First-principles data

- CsLiNb2O6 in R3m: PBE hole mass (harmonic mean over directions) 1.894 m_e
- CdZnCl4, sheet, +1.2% biaxial strain in its plane: PBE (remark: doubtful) hole mass (harmonic mean over directions) 1.391 m_e
- Pb4SSeTe2 in Pmm2, biaxially strained by -1.6% in the (010) plane: mBJ+SOC (remark: doubtful: the gap is so narrow that the bands may be inverted) hole mass (harmonic mean over directions) 0.070 m_e
- rutile-type ZnF2: LDA (VWN) (remark: doubtful) hole mass (harmonic mean over directions) 3.150 m_e
- LiMnAsO4 in I-4, -0.8% strain applied along the [001] axis: PBE (remark: doubtful) hole mass (harmonic mean over directions) 8.890 m_e
- ZrMoS4 in P-6m2: GFN1-xTB (tight binding) (remark: doubtful: it relaxed to a cell whose proportions differ from the given one's by over 8%) hole mass (harmonic mean over directions) 1.141 m_e, shear modulus (Hill average) 20.48 GPa, Young's modulus (Hill average) 54.34 GPa, elastic constant C11 127.7 GPa, elastic constant C12 54.90 GPa
- Pb3CdSe4 in C2/m, -1.5% biaxial strain in the (100) plane: PBEsol hole mass (harmonic mean over directions) 0.177 m_e, energy relative to the unstrained cell 2.836 meV/atom, mean in-plane stress, positive in tension -1.099 GPa
- MoCrO6 in Pm: PBE (remark: doubtful) hole mass (harmonic mean over directions) 2.203 m_e
- NaCuO in I4/mmm, -1.5% biaxial strain in the (100) plane: PBE hole mass (harmonic mean over directions) 3.637 m_e, energy relative to the unstrained cell 1.974 meV/atom, mean in-plane stress, positive in tension -1.224 GPa
- TaVMoO8 in P1, P1 order with 100% unlike pairs: r²SCAN (remark: doubtful: the cell's symmetry or starting geometry may have kept it from a lower structure) hole mass (harmonic mean over directions) 1.764 m_e
- ZrPtS4 in C2/m: SCAN hole mass (harmonic mean over directions) 0.840 m_e
- Cu3TeS3Cl in R3m: PBE+D3(BJ) hole mass (harmonic mean over directions) 0.935 m_e
- Pb5S2Se3 in C2/m: PBEsol (remark: doubtful) hole mass (harmonic mean over directions) 0.115 m_e
- MoS2, sheet, +4.5% biaxial strain in its plane: non-SCC DFTB+LJ (tight binding) hole mass (harmonic mean over directions) 0.555 m_e, energy relative to the unstrained cell 83.13 meV/atom, mean in-plane stress, positive in tension 9.023 N/m
- ScIn2AlO6 in R3: PBE (remark: doubtful) hole mass (harmonic mean over directions) 2.215 m_e
- LaYIn2O6 in P3m1, under 9 GPa: LDA hole mass (harmonic mean over directions) 4.022 m_e
- KH2PO3Te in Cm, +1.2% strain applied along the [010] axis: r²SCAN (remark: doubtful) hole mass (harmonic mean over directions) 1.643 m_e
- Ga4AlP5 in R3m: vdW-DF-C09 hole mass (harmonic mean over directions) 0.218 m_e
- SrLaInO4 in I4mm: RPBE hole mass (harmonic mean over directions) 0.781 m_e
- CdBiO2Cl in P21/m, +1% strain applied along the [001] axis: PBE+D3 (remark: doubtful) hole mass (harmonic mean over directions) 1.516 m_e
- In2Ga2AlP5 in R3m: r2SCAN+rVV10 hole mass (harmonic mean over directions) 0.280 m_e
- InF3 in Pm-3m: LDA (remark: doubtful) hole mass (harmonic mean over directions) 0.851 m_e
- orthorhombic ZnSiN2 in Pna21: GLLB-SC (remark: doubtful) hole mass (harmonic mean over directions) 1.410 m_e
- Na3SbSeS3 in R3m, biaxially strained by -2.25% in the (0001) plane: PBE hole mass (harmonic mean over directions) 0.956 m_e, energy relative to the unstrained cell 2.785 meV/atom, mean in-plane stress, positive in tension -0.832 GPa
- BaHg2Si2Se7 in Pc, biaxially strained by +1% in the (001) plane: PBEsol hole mass (harmonic mean over directions) 0.832 m_e, energy relative to the unstrained cell 0.422 meV/atom, mean in-plane stress, positive in tension 0.302 GPa
- AlTaO4 in Cm, on the lattice of VTaO4: r²SCAN (remark: doubtful) hole mass (harmonic mean over directions) 1.325 m_e
- beta-CdH2O2, ε = +4.5% along [11-20], all other strain components zero: r2SCAN+rVV10 hole mass (harmonic mean over directions) 1.184 m_e, energy relative to the unstrained cell 6.370 meV/atom, uniaxial stress, positive in tension 5.091 GPa
- KLaTi2O6 in Pmm2: r²SCAN (remark: doubtful) hole mass (harmonic mean over directions) 1.377 m_e
- KNa4AgSb2 in R-3m: r²SCAN hole mass (harmonic mean over directions) 0.427 m_e
- CuBiO2 in P3m1, under 8 GPa: mBJ (remark: doubtful) hole mass (harmonic mean over directions) 2.925 m_e
- LiNbO3-type MgSiO3: r2SCAN+rVV10 hole mass (harmonic mean over directions) 1.775 m_e, shear modulus (Hill average) 158.2 GPa, Young's modulus (Hill average) 391.4 GPa, elastic constant C11 505.2 GPa, elastic constant C12 167.6 GPa; vs measured: MgSiO3 (perovskite (GdFeO3 type), Pnma): shear modulus = 184.2 GPa (Hill average); MgSiO3 (phase not stated): Young's modulus = 90 GPa (ceramic)
- Li2TaNbO6 in Fm-3m: WC (remark: doubtful) hole mass (harmonic mean over directions) 1.600 m_e